Computed values

Crystal; Case; Theory; Remark; Cu 2p3/2 binding energy (referenced to the Fermi level, calibrated to one measured line) [eV]; Cu 2p3/2 binding energy shift relative to the substrate peak [eV]
pristine copper (111) substrate; "surface Cu atom (bonded to 9 Cu, and to N of the adsorbate; 0.1 Å above the adsorbate-free surface's top heavy atom; one of 4 alike) beside the adsorbed product of the step N2H4 → NH2* + NH2* (N2H4 dissociates at its N-N bond), surface coverage 1.14 nm⁻²"; PBEsol ΔSCF on r2SCAN+rVV10 geometries; the product may have lower forms; 932.53; -0.28